wurtzite ZnS with Cd on 41.7% of the cation sites, stress-free, one quasi-random Zn28Cd20S48 cell; r²SCAN+rVV10 (remark: not checked against measurements); longitudinal sound speed along c at open circuit: 5.29 km/s
Si-I, (Se(Si)–Bi(Si)) defect complex, net spin 0 μB at charge +1 and 1 μB at charge 0; HSE06 hybrid DFT (remark: it has rearranged away from the named sites); mass-weighted displacement ΔQ between the charge states (+1/0): 0.88 amu^½ Å; largest displacement of an atom between the charge states (+1/0): 0.08 Å
reaction Ru(CH2CHCH2)2(cod)* + O* → Ru(CH2CHCH2)2* + cyclo[CH(O)CH2CH2CHCHCH2CH2CH]* on Ru(0001) precovered with 7.5 O per nm², 1.59 nm² cell, cod: 1,5-cyclooctadiene; rev-vdW-DF2 (remark: this method missed its lab check on clean surfaces' barriers; only an estimate, as no saddle converged); activation barrier from the separately adsorbed reactants: 3.72 eV
rutile TiO2 with 1 Mg for Ti and 1 W for Ti in 16 formula units, lowest arrangement found, stress-free, space group Fmm2, the ideal rutile cell's axes a ≤ b, single domain at 0 K and fixed strain; GGA-PBEsol (remark: the same calculation in r2SCAN+rVV10 missed its lab check; functionals disagree on how polar it is; seems to include a switch that may be irreversible; the cell is polar, so this may be a frozen ferroelectric's response; undoped rutile TiO2 comes out much too soft); permittivity between fields of ±1 MV/cm (along c): 293; polarization induced by 1 MV/cm (along c, in the stiffer sense): 19.28 μC/cm²; energy density stored at 1 MV/cm (along c, in the stiffer sense): 7.62 J/cm³; polarization induced by 1 MV/cm (along c, in the softer sense): 32.41 μC/cm²; energy density stored at 1 MV/cm (along c, in the softer sense): 10.32 J/cm³
monoclinic HfO2, W(i) defect, net spin 0 μB at charge +4 and 1 μB at charge +3; r2SCAN meta-GGA (remark: the spin is unsure; a lower electronic state was found; the host also self-traps holes; such values missed their lab check); emission width at 0 K (hole capture at charge +3): 0.48 eV
amorphous In-Ga-Zn oxide (In:Ga:Zn = 2:1:1), O atom (neighbours Ga at 1.92 Å (which has 3 O), In at 2.15 Å (5 O), In at 2.23 Å (6 O), In at 2.39 Å (6 O); 3.2 Å from the defect) at an O vacancy (charge 0; the missing O was bonded to 1 In, 1 Ga and 1 Zn; nearest metals Ga at 1.5 Å, In at 1.9 Å, Zn at 2.5 Å, Ga at 3.4 Å and Zn at 3.5 Å); LAK with a full core hole on r²SCAN geometries (remark: such values missed their lab check; a learned potential made the glass); shift of the onset of the O K-edge absorption (relative to the same atom without the defect): -0.17 eV; shift of the centroid of the O K-edge absorption (relative to the same atom without the defect): 0.04 eV
ordered Hf0.5Zr0.5O2 (#65), Y(Zr) defect; DD-RSH-CAM (remark: a lower state may be missing; the carriers may be the host's own; a charge may not be stable; this method missed its lab check); transition level above valence band (+1/0): 1.01 eV
amorphous In-Zn-O with In:Zn = 1:2, O atom (bonded to 4 Zn; to 1 In and 3 Zn without the defect; 2.65 Å from the defect) at an O vacancy holding one H (charge -1; as H on metal; the missing O was bonded to 4 Zn; nearest metals Zn at 1.7 Å, Zn at 1.8 Å, Zn at 2.3 Å, Zn at 3.2 Å and Zn at 3.4 Å); LAK on r²SCAN geometries (remark: such values missed their lab check; a learned potential made the glass; it may ionize in a larger cell; metals trap two of the electrons, and in HSE06 such forms are almost never as stable as charge +1; includes a lasting rearrangement of the glass); quadrupole coupling C_Q of ¹⁷O: 2.60 MHz
wurtzite AlN (P63mc), Ge on Al's site next to S on N's site, charge -1, spin 1/2, about Cs symmetry, nucleus: S with 3 Al at 2.18 to 2.20 Å and 1 Ge at 2.52 Å, part of the defect, 2.52 Å from the atom with the most spin; DD-PBE0 on HSE06 geometries; net spin on the atom (in its Voronoi cell): 0.129 electrons
4H-SiC, (Ge(Si)–Be(Si)) defect complex, 4H polytype, charge -1, spin 1/2, on the hexagonal site of Si and the hexagonal site of Si, about C1 symmetry, nucleus: C with 4 Si at 1.88 to 1.90 Å, 2.97 Å from the atom with the most spin, mean of 2 alike; HSE06 hybrid DFT; principal ¹³C hyperfine value (smallest in size): 6.17 MHz; principal ¹³C hyperfine value (middle in size): 6.46 MHz; principal ¹³C hyperfine value (largest in size): 18.6 MHz; core-polarization part of the isotropic ¹³C hyperfine coupling: -4.29 MHz
SiO2(101) surface (α-cristobalite) bearing 4.9 OH/nm² as single silanols, reaction O-WCl4* + H2S → O-WCl3(SH)* + HCl (co-reactant's ligand exchange; following O-H* + WCl5 → O-WCl4* + HCl; the grafted W is bonded to one O and one OH of the surface), 1.63 nm² cell; transition-state theory on r²SCAN+rVV10 (remark: this method missed its lab check on barriers; the products lie above the transition state; the saddle may be that of another motion); log10 of the rate of crossing the barrier in s⁻¹ (from the gas at 1 Torr, per free site, 200 °C): 3.2; log10 of the rate of crossing the barrier in s⁻¹ (from the gas at 1 Torr, per free site, 300 °C): 3.1; log10 of the rate of crossing the barrier in s⁻¹ (from the gas at 1 Torr, per free site, 400 °C): 3.1; log10 of the rate constant of crossing the barrier in s⁻¹ (from the adsorbed state, 100 °C): 3.3; log10 of the rate constant of crossing the barrier in s⁻¹ (from the adsorbed state, 200 °C): 5.3; log10 of the rate constant of crossing the barrier in s⁻¹ (from the adsorbed state, 300 °C): 6.7
Mo–Cl bond scission in surface-bound Mo((CH3)3CN)2Cl2, yielding Mo((CH3)3CN)2Cl* and Cl*, on a (110) molybdenum surface with 14.3 coadsorbed Zn atoms per nm², 1.75 nm² cell; harmonic transition-state theory on RPBE//rev-vdW-DF2 (remark: may be too fast, as any rise to the separated fragments isn't counted); log10 of the reaction probability per collision from the gas (300 °C): -14.2
near-interface N_O in a-SiO2/a-InGaZnO4 (model 2), 1.5 Å into the amorphous InGaZnO4 from interface 1; TASK (remark: one site in one model; the defect moves or rebonds away from this site; an unsure charge correction; the same calculation in HSE06 missed its lab check); transition level above valence band of amorphous InGaZnO4 (+4/+1): 1.03 eV
Ta4N3 (I4/mmm), Ti migration by the interstitial mechanism, vacancy-ordered rock-salt structure; PBEsol on r²SCAN geometries (remark: not checked against measurements); migration barrier (within the (001) plane): 2.59 eV; migration barrier (in all three dimensions): 2.83 eV; solution energy at the highest saddle (against bulk Ti): 9.21 eV
reaction Ti(N(CH3)2)Cl* → Ti(N(CH3)2)* + Cl* on Si/Ti-terminated Ti5Si3(0001); r²SCAN+rVV10//rev-vdW-DF2 (remark: the same calculation in rev-vdW-DF2 missed its lab check; run without spin, with rev-vdW-DF2's change with spin added; the program warned about an electronic state); activation barrier from the adsorbed reactant: 0.45 eV
solid-phase OsF6, molecular crystal, space group Pnma, 4 formula units per primitive cell; PBE0-D4//rev-vdW-DF2 (remark: the same calculation in rev-vdW-DF2 missed its lab check on differences between like compounds; melting and decomposition are ignored; the crystal's vibrations may need more k-points; the crystal's electronic state is unsure; a free molecule's electronic state is unsure); log10 of the vapor pressure in Pa (-125 °C): 1.9; log10 of the vapor pressure in Pa (-75 °C): 4.9; log10 of the vapor pressure in Pa (-25 °C): 6.7; log10 of the vapor pressure in Pa (25 °C): 7.8; sublimation temperature at a vapor pressure of 1 Torr: 151 K